{"formula": "the aqueous cleavage of the Si-H bond of Si-H at a corner of a ten-atom cage cut from silicon and capped with H, as on a (111) face (a cluster model of silicon) by water (helped by NH3)", "case": "3 further explicit waters, etchant at 1 mol/L, associative path", "xc": "B3LYP-D4/C-PCM", "remark": "this method missed its lab check", "free-energy increase ΔG at 25 °C between the two states identified by ωB97M-V as setting the barrier [kJ mol⁻¹]": 133.9}